| Compound | Theory | Work of separation [J/m²] | Shortest distance across [Å] | Contact potential [eV] |
|---|---|---|---|---|
| fcc Co(111) covered by Ti$_5$Si$_3$(0001) | r2SCAN+rVV10 | 4.29 | 2.27 | -0.778 |
| MoN(11$\bar{2}$0) covered by Bi$_4$Se$_3$(0001) | r2SCAN+rVV10 | 1.70 | 2.39 | 0.923 |